compound	space group	expt.	theory	result
La2Pd2GeBi	#187	-	r2SCAN	real part of the dielectric function at 633 nm -0.67; imaginary part of the dielectric constant at a wavelength of 633 nm 9.6
MgFeSi2O6	#15	MgFeSi2O6 (phase not stated): refractive index 1.737 (at 589 nm, greatest principal value)	r²SCAN+U shifted to the HSE06 gap	n (E ∥ b, λ = 589 nm) 1.70; RI at 589 nm (23° from the c axis) 1.70; principal refractive index at 589 nm (45° from a) 1.71
OsOBrCl	#44	-	r²SCAN+rVV10	number of 5d electrons per osmium atom in filled states 6.1; occupied Os 5d band centre relative to the VBM -3.54 eV; number of 2p electrons per oxygen atom in filled states 4.8; occupied O 2p band centre relative to the VBM -5.43 eV; number of 4p electrons per bromine atom in filled states 5.1; occupied Br 4p band centre relative to the VBM -4.00 eV
LiBa2GaS4	P21/m	-	r²SCAN+rVV10	incompressibility 47 GPa
Rb2SnTe3	P-1	-	r²SCAN+rVV10 shifted to the HSE06 gap	RI at 589 nm (7° from the c axis) 2.75; RI (λ = 589 nm, close to the ac-plane normal) 2.95; principal refractive index at 589 nm (21° from a) 3.68
AgCuTiTe3	#12	-	r²SCAN+rVV10	K/G 2.05; speed of longitudinal sound waves 3.38 km s⁻¹; transverse sound velocity 1.84 km s⁻¹; average acoustic velocity 2.05 km s⁻¹; Debye temperature 210 K; minimum lattice thermal conductivity κ_min 0.46 W m⁻¹ K⁻¹
Ag2WTe4O12	#15	-	r²SCAN with spin–orbit coupling	VB spin splitting 0.00 meV; valence-band spin-splitting coefficient α 0.00 eV Å; CB spin splitting 0.00 meV; spin-splitting parameter α of the conduction band 0.00 eV Å
Y2ZrInN	#123	-	r2SCAN	incompressibility 103 GPa
Mg2Ir2Al	Immm	-	r2SCAN	real part of the dielectric function at 633 nm -1.7; imaginary part of the dielectric constant at a wavelength of 633 nm 22
FeNiAu	#44	-	r2SCAN	shortest Fe–Ni bond length 2.45 angstrom; shortest Fe–Au bond length 2.69 angstrom
Co3Ir5	#65	-	r2SCAN	C44 206 GPa; C55 209 GPa; C66 206 GPa
RbMnOsO6	#149	-	r2SCAN	electron DOS effective mass 8.3 mₑ; effective density of states for electrons at T = 300 K 6e+20 per cm³; separation between the lowest conduction band and the next one of the same spin 0.00 eV; hole DOS effective mass 21 mₑ; N_V (300 K) 2.5e+21 per cm³; energy separation to the next valence band of the same spin 0.00 eV